{"compound": "BaMg2Ga6", "space_group": "Immm, no. 71", "system": "(100) facet, thickness t = 4.3 Å", "method": "DFT (r2SCAN)", "surface formation energy [J/m²]": 0.70}